First-principles data

Task: estimate the r²SCAN result for Y3RuSn3 (C2/m).
Answer: single-crystal elastic constant C46 2.9 GPa

Q: What does r2SCAN+U give for Ba3Sr5MnTi7O24 (Cm)?
A: The average volume per atom is 12 Å³ per atom.

Q: What does r²SCAN give for TbCo6Ge6 (P6/mmm)?
A: The average volume of terbium atoms by Bader partitioning is 14.6 Å^3, the average volume of cobalt atoms by Bader partitioning is 11.6 Å^3 and the average volume of germanium atoms by Bader partitioning is 15.0 Å^3.

Q: What does r²SCAN give for Au3InAl (P21/m)?
A: The electronic density of states N(E_F) with SO coupling is 0.26 per eV per atom.

Q: What does r²SCAN give for Au5InTe (P4/mmm)?
A: The real part ε_1 of the complex permittivity for 633 nm light is -15 and the imaginary part of the dielectric function at 633 nm is 15.

Task: estimate the r²SCAN result for V5Mo4Ru (P4/mmm).
Answer: n(V 3d) per atom summed over filled states 3.8, occupied V 3d band center relative to the Fermi level -1.90 eV, n(Mo 4d) per atom summed over filled states 5.4, occupied Mo 4d band center relative to the Fermi level -2.29 eV, n(Ru 4d) per atom summed over filled states 7.3 and occupied Ru 4d band center relative to the Fermi level -3.26 eV

Q: What does r2SCAN shifted to the HSE06 gap give for Na2BiNpO6 (P21/c)?
A: The refractive index for 589 nm light polarised at an angle of 20° to the a-axis is 2.56, the principal index of refraction at λ = 589 nm with vibration direction 54° from c is 2.59 and the refractive index for 589 nm light polarised parallel to the b-axis is 2.60.

Task: estimate the r²SCAN result for Ca2CuN (Cmcm).
Answer: CIE 1976 lightness 70, redness (a*) 4, CIELAB b* -1 and chroma in the CIE L*a*b* colour space 4

Q: What does r2SCAN+rVV10 give for Bi3Te4 (C2/m)?
A: The unscreened Drude ħω_p is 2.75 eV, the lowest unscreened intraband plasma energy over electric-field directions is 1.32 eV, the position of the lowest plasmon resonance is 15.99 eV, the solar absorptivity of the opaque material is 47 %, the luminous transmittance of a 10 nm thick film is 12 % and the spectral width of the indefinite-permittivity range is 0.11 eV.

Task: estimate the r²SCAN result for Nb2PdPt6 (C2/m).
Answer: interband ε_2 at 0.5 eV 71, interband ε_2 at 0.75 eV 63, interband ε_2 at 1 eV 55, interband ε_2 at 1.25 eV 49, interband ε_2 at 1.5 eV 42 and interband ε_2 at 2 eV 30

Task: estimate the r²SCAN result for Ba4PdSi3 (Pmm2).
Answer: 400–700 nm absorption cross section per volume of a sphere in water in the small-particle limit 17 μm²/μm³ and 700–1350 nm absorption cross section per volume of a sphere in water in the small-particle limit 6.4 μm²/μm³

Q: What does r²SCAN give for CrFeNi2 (I-4m2)?
A: The chromium site moment is -2.72 Bohr magnetons and the iron site moment is 2.93 Bohr magnetons.

Q: What does r²SCAN give for Li3RuO4 (P2/c)?
A: The single-crystal elastic constant C44 is 68.2 GPa, the single-crystal elastic constant C55 is 59.5 GPa, the single-crystal elastic constant C66 is 61.3 GPa, the single-crystal elastic constant C15 is 22.5 GPa, the single-crystal elastic constant C25 is -17.3 GPa and the single-crystal elastic constant C35 is -2.3 GPa.

Task: estimate the r2SCAN+rVV10 result for Rb2GdTbS4 (P-3m1).
Answer: m_e* 0.64 mₑ

Task: estimate the r2SCAN+rVV10 result for TlYSe2 (P63/mmc).
Answer: energy spacing of the two uppermost valence bands 0.85 eV

Q: What does r2SCAN+rVV10 shifted to the HSE06 gap give for Na3AlSb2 (Ibam)?
A: The n_∞ is 2.94, the electronic part of the relative permittivity (ε_el) is 8.67, the n at 589 nm is 3.88, the long-wavelength birefringence is 0.227, the optical anisotropy Δn (589 nm) is 0.439 and the direct optical absorption onset E_onset at 1 μm⁻¹ is 1.65 eV.